formula; symmetry; case; theory; remark; result
Ir2In5; -; (001) film, about 11 Å thick, with Zn for the outermost In; r²SCAN; -; electron work function 4.41 eV
monoclinic ordered InAs0.8Sb0.2; Cm; neutral arsenic vacancy (V_As) (site 1 of 2), 30-atom cell, μi = μi(pure element); HSE06; doubtful: it includes the strain energy of another functional's geometry; defect formation energy 2.91 eV
triclinic Zn6AgTi7O21; P1; closely spaced dopants; PBEsol+U; doubtful: it includes the strain energy of another functional's geometry; pairwise interaction energy ΔE_int (positive = repulsive) -0.229 eV
monoclinic Ga4AlAsSb4; Cm; -; r²SCAN; -; reciprocal of the direction-averaged inverse hole effective mass 0.091 m₀
triclinic RbMnO2; P-1; neutral rubidium vacancy (V_Rb) (7-fold site), supercell size: 24 atoms; PBEsol+U; not the ground state; "total magnetic moment per cell 23 μ_B; largest local spin magnetic moment μ_spin 3.809 μ_B"
ZnHfN2; P3m1; (11-20) surface, 4.8 Å film; r²SCAN+rVV10; -; conduction band minimum below the vacuum level 2.39 eV
monoclinic Ca4PrB3O10; Cm; -; HSE06; -; "theoretical highest occupied to lowest unoccupied eigenvalue gap 5.005 eV; largest local spin magnetic moment μ_spin 1.901 μ_B"
orthorhombic ordered CdSe0.4Te0.6; Imm2; (100) surface, 6.7 Å thick film; HSE06; -; VBM depth below vacuum 5.89 eV
Ba2PtAuAl4; Amm2; (010) surface, 8.5 Å film; GGA-PBEsol; -; theoretical band gap 0.00 eV
hexagonal Sr5Mg; P-62m; (10-10) surface, 12.1 Å thick film; GGA-PBEsol; -; surface formation energy 0.43 J m⁻²
rhombohedral ZrBrCl; R3m; ultrathin sheet, 3-layer; BEEF-vdW; doubtful; conduction band minimum below the vacuum level 4.38 eV
monoclinic Ca3Mg2Ag; C2/m; neutral interstitial boron (B_i), supercell size: 36 atoms; r²SCAN+SOC; -; D(E) averaged from about 0.4 eV below to about 0.4 eV above EF 0.683 states/eV per atom
orthorhombic Cd2Zn3S3Se2; Imm2; neutral cadmium vacancy (V_Cd) (next to 4 S), 30-atom cell, μi = μi(pure element); MACE-MPA-0 (machine-learned potential); -; defect formation energy 2.72 eV
tetragonal ScPt2Si2; P4/nmm; -; HSE06; doubtful: it includes the strain energy of another functional's geometry; formation enthalpy -1.10 eV per atom
monoclinic Zn5SSe2Te2; Cm; (010) surface, 4.1 Å thick film; HSE06; -; "⟨dNN⟩ 2.384 Å; height difference between the highest and lowest nuclei in the film 3.111 Å; separation of the closest pair of atoms 2.259 Å"
tetragonal Co2ZnSi; P4/mmm; (110) surface, 15.2 Å thick film; LDA; -; electron work function 5.08 eV